Computed values

Calculations on the first transition state in the aqueous oxidation of the Si-Ge bond of Si(OH)-Ge at a corner of a ten-atom cage cut from silicon and capped with H, as on a (111) face, with Si elsewhere (a cluster model of SiGe) by H2O2 (3 further explicit waters, etchant at 1 mol/L, multistep oxidation; at this point: Si-O forms and H transfer) with ωB97M-V/SMD//B3LYP-D4 yield a Si-Ge Wiberg bond order (bond to the leaving group) of 0.76, an intrinsic atomic orbital charge on the central Si of 0.71 e, an intrinsic atomic orbital charge on the leaving Ge of -0.10 e and a Si-O Wiberg bond order (forming bond) of 0.32.
With DFT (r2SCAN), we obtain for palladium in place of an zirconium atom in amorphous Zr₄₁Si₁₁N₄₈ (mean over sites) (remark: not checked against measurements; a learned potential made the glass) a substitution energy (against bulk Pd and bulk Zr) of 3.01 eV.
Calculations on a Zn atom (in C2H5Zn; bonded to C, and to 2 Cl of the surface) of reacted ZnEt2 (split into C2H5ClZn (with Cl from the slab, on Cl) and C2H5 (on Ge)) on Si0.5Ge0.5(100)-(2×1), with one Cl on each dimer atom (coverage 0.82 per nm²) with r2SCAN+rVV10 (remark: one random arrangement of the alloy; other products may be lower) yield a bond length Zn-C of 1.93 Å, a shortest bond length Zn-Cl (to the surface) of 2.17 Å, a longest bond length Zn-Cl (to the surface) of 2.62 Å and a height above the adsorbate-free surface's top heavy atom of 1.0 Å.
With HISS, we obtain for Fe on Ga's site next to a vacancy of Ga in wurtzite GaN in P63mc (net spin 2 μB at charge 0 and 3 μB at charge -1) (remark: the spin is unsure; may be a broken-symmetry spin state; such values missed their lab check) an emission width at 0 K (electron capture at charge 0) of 0.43 eV and an emission width at 0 K (hole capture at charge -1) of 0.41 eV.